First-principles data

crystal, symmetry, case, method, remark, base-10 logarithm of the permeability in atoms per meter per second at 100 °C, base-10 logarithm of the permeability in atoms per meter per second at 400 °C, base-10 logarithm of the permeability in atoms per meter per second at 800 °C
Ni3Si, Pm-3m, "diffusion of interstitial Ar, Ar_Si at rest (Si ejected), p(Ar) = 1 bar, infinite dilution, compound formation suppressed", RPBE + harmonic transition-state theory on rescaled r²SCAN geometries and vibrations, "not checked against measurements; the lowest interstitial has a host atom off its site, which may take a high barrier to reach; in the undisturbed crystal it would dissolve less, bind to vacancies more strongly and perhaps move faster; the small cell strains the interstitial, raising its energy; the small cell strains the saddle, raising its energy; reaching this path from the most stable site may cost more", -144.8, -73.4, -40.3